First-principles data

tetragonal GdN2Y (110) surface [P4/mmm], film thickness 7.3 Å; PBEsol; surface energy 1.1 J/m2
anti-rutile NTi2 (100) surface, film thickness 5.0 Å; PET-MAD-S 1.6 (machine-learned potential); surface energy 2.8 J/m2
GeSi3C3Sn [P3m1], (11-20) surface, 5.0 Å film; PBE+D3 (remark: doubtful: it includes the strain energy of another functional's geometry); surface energy 1.2 J/m2
rhombohedral AlMg (10-10) surface [R-3m], film thickness 8.8 Å; PBE+rVV10L (remark: doubtful: it includes the strain energy of another functional's geometry); surface energy 0.9 J/m2
trigonal AlAs3BGa (11-20) surface [P3m1], film thickness 3.8 Å; revPBE (remark: doubtful: it includes the strain energy of another functional's geometry); surface energy 0.3 J/m2
trigonal Mg3STe2 (11-20) surface [P-3m1], film thickness 10.0 Å; WC (remark: doubtful: it includes the strain energy of another functional's geometry); surface energy 0.7 J/m2
orthorhombic N3NbTiZr (010) surface [Imm2], film thickness 8.9 Å; SevenNet-0 (machine-learned potential); surface energy 1.0 J/m2
hexagonal Cd3Sc (0001) surface [P63/mmc], film thickness 9.8 Å; PBE; surface energy 0.8 J/m2
orthorhombic GeO4Sn (100) surface [Pmn21], film thickness 9.2 Å; MACE-MPA-0 (machine-learned potential); surface energy 1.5 J/m2
IrCoAl2 [P4/mmm], (110) surface, 6.2 Å film; PBE (remark: doubtful: it includes the strain energy of another functional's geometry); surface energy 2.1 J/m2
orthorhombic Al4TaTi (010) surface [Amm2], film thickness 5.9 Å; optB88-vdW (remark: doubtful: it includes the strain energy of another functional's geometry); surface energy 1.8 J/m2
WZ AsGa (11-20) surface, film thickness 10.1 Å; RPBE (remark: doubtful: it includes the strain energy of another functional's geometry); surface energy 0.4 J/m2; vs observed: AsGa (zinc-blende, F-43m): surface energy = 0.86 J/m² ((110) face)